First-principles data

the reaction cyclo[C(CH2CH2)CH(O)CHCHCHCH]* → cyclo[C(CHCH2)CH(O)CHCHCHCH]* + H* on Ru(10-15) | rev-vdW-DF2 | d(C–H) at the transition state for the bond being cleaved 1.49 Å | modulus of the imaginary harmonic frequency of the transition structure on a rigid slab 866 cm-1 | net adsorbate charge at the transition state from Bader analysis -1.14 e | zero-point energy correction to the forward activation energy -0.19 eV